Calculated properties

| crystal | functional | transition-state imaginary wavenumber (magnitude) [cm-1] | breaking C-H bond length in the transition state [angstrom] | breaking N-C bond length in the transition state [angstrom] | dTS(N-H), forming bond [angstrom] |
|---|---|---|---|---|---|
| gas-phase reaction SiF3(NHtBu) → SiF3(NH2) + Me2C=CH2 | PBE0-D3(BJ) | 1376 | 1.232 | 2.353 | 1.569 |